First-principles data

Calculations on recoil-free γ-ray resonance absorption by tin-119 in monoclinic AcBr8NaSn2 [P2/m] with r2SCAN+rVV10 yield a Sn isomer shift relative to CaSnO3 or SnO2 of 4.22 mm/s, a quadrupolar splitting for Sn of 0.24 mm/s, a Sn-site Vzz of -2.81 ×10²¹ V/m² and a quadrupole asymmetry parameter for tin of 0.40. Calculations on recoil-free γ-ray resonance absorption by tin-119 in triclinic AuInSn [P-1] with r²SCAN yield a Sn isomer shift relative to CaSnO3 or SnO2 of 2.44 mm/s, a quadrupolar splitting for Sn of 0.32 mm/s, a Sn-site Vzz of 3.31 ×10²¹ V/m² and a quadrupole asymmetry parameter for tin of 0.99. Calculations on recoil-free γ-ray resonance absorption by tin-119 in hexagonal LaPt4Sn2Y [P-6m2] with r²SCAN yield a Sn isomer shift relative to CaSnO3 or SnO2 of 1.54 mm/s, a quadrupolar splitting for Sn of -1.18 mm/s, a Sn-site Vzz of 14.3 ×10²¹ V/m² and a quadrupole asymmetry parameter for tin of 0.00. With r2SCAN+rVV10, we obtain for the 119Sn Mössbauer spectrum of Sn2VI6 [C2/m] a Sn isomer shift relative to CaSnO3 or SnO2 of 4.04 mm/s, a quadrupolar splitting for Sn of -0.12 mm/s, a Sn-site Vzz of 1.39 ×10²¹ V/m² and a quadrupole asymmetry parameter for tin of 0.48.